Relaxed structures from a DFT study of these cases:
- a (110) superlattice of rock-salt MgO and ZnO; 2 and 2 cation planes in turn, stress-free
- wurtzite ZnO; stress-free

They can include metastable forms, forms that only their symmetry keeps from distorting, and reference structures, such as a clean host or a free molecule. Many lattices were held, and may come from another functional. Learned potentials proposed many of the starting structures, and made any amorphous part.

A crystal, started in the rock salt structure (MgZnO2), relaxed in PBEsol with the lattice free:
{"group": "Pmmn", "origin": 2, "cell": {"a": 3.006, "b": 4.237, "c": 5.982}, "sites": [["Mg", "2a", 0.25, 0.25, 0.1268], ["O", "2b", 0.25, 0.75, 0.1191], ["O", "2b", 0.25, 0.75, 0.6283], ["Zn", "2a", 0.25, 0.25, 0.6266]]}

A crystal, started in the rock salt structure (MgZnO2), relaxed in r2SCAN+rVV10 with the lattice free:
{"group": "Pmmn", "origin": 2, "cell": {"a": 2.992, "b": 4.22, "c": 5.969}, "sites": [["Mg", "2a", 0.25, 0.25, 0.1258], ["O", "2b", 0.25, 0.75, 0.1186], ["O", "2b", 0.25, 0.75, 0.6298], ["Zn", "2a", 0.25, 0.25, 0.6266]]}

A crystal, started in the rock salt structure (MgZnO2), relaxed in LDA with the lattice free:
{"group": "Pmmn", "origin": 2, "cell": {"a": 2.971, "b": 4.188, "c": 5.91}, "sites": [["Mg", "2a", 0.25, 0.25, 0.1269], ["O", "2b", 0.25, 0.75, 0.1191], ["O", "2b", 0.25, 0.75, 0.628], ["Zn", "2a", 0.25, 0.25, 0.6269]]}
